Simulation summary

With r²SCAN+rVV10, we obtain for Tl$_{2}$PbO$_{2}$ (space group Cmcm, orthorhombic) a rigidity modulus of 13 GPa and a modulus of elasticity of 33 GPa. With r²SCAN, we obtain for RbLi2YF6 (space group Pmc2_1) a rigidity modulus of 24 GPa and a modulus of elasticity of 47 GPa.